{"formula": "Ti₂ZrMoTe₈", "case": "free-standing 2D crystal", "xc": "HSE12s", "largest local spin magnetic moment μ_spin [Bohr magnetons]": 2.326}
{"formula": "Mg₄Zn₃HgF₈", "sg": "R3̄m", "xc": "HSE06", "remark": "doubtful: it includes the strain energy of another functional's geometry", "ΔEf [eV per atom]": -2.5}